Computed values

At the PBEsol level, TiCu2Pt in P4/mmm (on the lattice of TiRu2Pt) shows a N(E) within ~0.2 eV of E$_{F}$ of 1.306 states/eV per atom, a Fermi velocity averaged over the Fermi surface of 2.282 10⁵ m/s, a spin polarization near the Fermi level of 9.21 % and a largest atomic spin magnetic moment of 0.356 μ_B.
At the PBEsol level, MnFe$_{14}$Si in Cmmm, no. 65 (+2.25% [100] uniaxial strain) shows a N(E) within ~0.4 eV of E$_{F}$ of 1.024 states/eV per atom, a spin polarization near the Fermi level of 26.49 %, a largest atomic spin magnetic moment of 2.268 μ_B, a strain energy of 2.759 meV/atom and a σ (uniaxial, tension positive) of 3.521 GPa.
At the RS-DDH level, SnSiO$_{4}$ in P6$_{3}$, no. 173 shows a calculated bandgap energy of 7.32 eV.
According to r²SCAN, Co$_{3}$Ge$_{2}$S$_{2}$ in R$\bar{3}$m, no. 166 (+6.75% shear deformation between [0001] and [1$\bar{1}$00]) has a net magnetization of 0.14 μ_B/atom.